When a scrutinyite-type SnO$_2$(110) slab (7.3 Å thick film) is calculated with BEEF-vdW (remark: doubtful: it includes the strain energy of another functional's geometry), the surface energy σ is 1.32 J m-2.
When a ZrScMg(100) slab [I4mm, #107] (8.0 Å thick film) is calculated with PBEsol, the surface energy σ is 1.51 J m-2.
When an AuPt$_2$Fe(11$\bar{2}$0) slab [R$\bar{3}$m, #166] (6.9 Å thick film) is calculated with PET-OMat-S (machine-learned potential), the surface energy σ is 1.73 J m-2.
We ran HSE06 on the (110) surface of BeCN2 [I-42d] (8.1 Å film) and found that its surface energy σ is 0.23 J m-2.